Computed values

Task: estimate the r2SCAN+rVV10 result for Ge4Te (space group Cmcm).
Answer: calculated density 5.41 g/cm^3, decomposition energy ΔEd (compound minus competing phases) 33 meV per atom, crystal binding energy relative to isolated atoms 3.74 eV/atom and total density of states (TDOS) at EF 0.08 per eV per atom

Task: estimate the DFT-r2SCAN result for CTi2Zr (space group P-3m1).
Answer: net magnetic moment μ 0.00 μ_B/atom

Task: estimate the DFT-r2SCAN result for the (102) surface of MnFeAl (space group P4/mmm).
Answer: surface formation energy 1.92 J m-2

Task: estimate the r2SCAN+rVV10 result for Ti3CTe (space group C2/m).
Answer: calculated density 6.17 g/cm^3, decomposition energy ΔEd (compound minus competing phases) 152 meV per atom, crystal binding energy relative to isolated atoms 5.66 eV/atom and total density of states (TDOS) at EF 0.49 per eV per atom

Q: What does r2SCAN+rVV10 give for P2Ru2S (space group Cmc21)?
A: The V/N is 14.9 Å3/atom.

Task: estimate the DFT-r2SCAN result for N3TiW (space group C2/c).
Answer: V/N 11.0 Å3/atom

Q: What does DFT-r2SCAN give for PtIr2O6 (space group Pnnm)?
A: The V/N is 10.7 Å3/atom.

Task: estimate the DFT-r2SCAN result for AlS6Ti3 (space group P-1).
Answer: net magnetic moment μ 0.00 μ_B/atom

Task: estimate the r2SCAN+rVV10 result for the (11-21) surface plane of Cd3SSb2 (space group P-6m2) (remark: perhaps lowered by a distortion).
Answer: surface formation energy 0.37 J m-2

Q: What does r2SCAN+rVV10 give for RuV2O7 (space group Pa-3)?
A: The calculated density is 3.38 g/cm^3, the decomposition energy ΔEd (compound minus competing phases) is 65 meV per atom, the crystal binding energy relative to isolated atoms is 5.71 eV/atom and the total density of states (TDOS) at EF is 0.29 per eV per atom.

Q: What does DFT-r2SCAN give for Fe6LiP4 (space group P-6m2) (remark: the magnetic order is undecided)?
A: The maximum local magnetic moment is 2.56 Bohr magnetons, the saturation magnetic polarisation Js is 0.60 T, the magnitude of the spin polarization at the Fermi level is 35 % and the FM stabilisation energy against the most favourable competing order is -29 meV per magnetic atom.

Q: What does DFT-r2SCAN give for Bi2CrS6Sb (space group P21/m)?
A: The ΔHf is -0.54 eV/atom.